DFT results

When BaMnIn2I6 (R3) is calculated with r2SCAN+U+rVV10, the Ba 5p electron count per atom (filled states) is 6.0, the band center ε_5p − E_VBM of occupied Ba states is -13.04 eV, the Mn 3d electron count per atom (filled states) is 5.2, the band center ε_3d − E_VBM of occupied Mn states is -4.32 eV, the In 5s electron count per atom (filled states) is 2.0 and the band center ε_5s − E_VBM of occupied In states is -2.66 eV.
When Ti₃Pd₆Sn (P1̄, #2) is calculated with r2SCAN, the Bader volume averaged over Ti sites is 10.4 Å3, the Bader volume averaged over Pd sites is 18.0 Å3 and the Bader volume averaged over Sn sites is 17.4 Å3.
When MgCo2Al3 (P4/mmm) is calculated with r2SCAN (remark: metallic, and in good metals electrons carry most of the heat), the B/G ratio is 1.74, the longitudinal acoustic velocity is 6.49 km/s, the transverse sound velocity is 3.70 km/s, the Debye sound velocity vD is 4.11 km/s, the TD is 511 K and the κph,min is 1.3 W m-1 K-1.
When AgAuIn₂O₄ (P6̄m2, #187) is calculated with r2SCAN, the colour parameter L* is 51, the a* coordinate in CIELAB color space is 1, the CIELAB b* is -5 and the CIELAB chroma C* is 5.
When Bi₂TiO₅ (Cmc2₁, #36) is calculated with r2SCAN, the VB1–VB2 splitting is 0.13 eV.
We ran r2SCAN+U on 3R-AgFeO₂ and found that its in-plane electron effective mass m*ab is 1.9 m_e and its me*[001] is 0.78 m_e.
When Y₆SnGe₂Se₃ (C2/m, #12) is calculated with r2SCAN+rVV10, the product of resistivity and electron mean free path along the least favourable axis is 70.6 ×10⁻¹⁶ Ω m².
We ran r2SCAN on Ti₂WIn (P4/mmm, #123) and found that its 11 component of the elastic stiffness tensor in Voigt notation is 248 GPa, its 12 component of the elastic stiffness tensor in Voigt notation is 113 GPa, its 13 component of the elastic stiffness tensor in Voigt notation is 104 GPa, its 33 component of the elastic stiffness tensor in Voigt notation is 188 GPa, its 44 component of the elastic stiffness tensor in Voigt notation is 75.6 GPa and its 66 component of the elastic stiffness tensor in Voigt notation is 88.4 GPa.